{"compound": "K2NaNbO4", "space_group": "Amm2", "method": "DFT (r2SCAN)", "density [g/cm³]": 3.13, "cohesive energy [eV/atom]": 4.78}
{"compound": "CoCu2Li2O5", "space_group": "C2/m, #12", "method": "r²SCAN+U", "density [g/cm³]": 5.49, "energy above competing phases [meV/atom]": 80, "states at Fermi level [per eV per atom]": 0.22}
{"compound": "Cu4LiAs", "space_group": "Cmcm, #63", "method": "r²SCAN+rVV10", "density [g/cm³]": 7.11, "cohesive energy [eV/atom]": 3.72, "states at Fermi level [per eV per atom]": 0.344}
{"compound": "Sr6NiGe", "space_group": "P3m1", "method": "DFT (r2SCAN)", "density [g/cm³]": 3.11, "cohesive energy [eV/atom]": 2.63, "states at Fermi level [per eV per atom]": 0.818}
{"compound": "chalcopyrite ZnGeAs2", "space_group": "I-42d", "method": "r²SCAN+rVV10", "density [g/cm³]": 5.37, "energy above competing phases [meV/atom]": -65, "cohesive energy [eV/atom]": 3.18, "expt.": "density = 5.32 g/cm³ (chalcopyrite)"}
{"compound": "HfNa2H6", "space_group": "P-62m, #189", "method": "DFT (r2SCAN)", "density [g/cm³]": 3.36, "cohesive energy [eV/atom]": 2.64}
{"compound": "CuTlKCl3", "space_group": "Cmcm, #63", "method": "optB86b-vdW", "density [g/cm³]": 4.48, "energy above competing phases [meV/atom]": 5}
{"compound": "SnZr2BaO6", "space_group": "R3m, #160", "method": "DFT (r2SCAN)", "density [g/cm³]": 5.96, "energy above competing phases [meV/atom]": 98, "cohesive energy [eV/atom]": 6.49}